HSE predicts that an O vacancy near the interface of SiO2 on 4H-SiC(1-100) (0.4 Å into the amorphous SiO2 from interface 1, at a site bonded to 2 Si) (remark: one site in one model; its rebonding leaves an atom further out short of a bond; involves a charge that breaks a bond of the interface's own; this method missed its lab check) has a transition level above valence band of 4H-SiC (0/-1) of 2.73 eV, a transition level below conduction band of 4H-SiC (0/-1) of 0.40 eV, a transition level above valence band of amorphous SiO2 (0/-1) of 4.89 eV and a transition level below conduction band of amorphous SiO2 (0/-1) of 2.58 eV.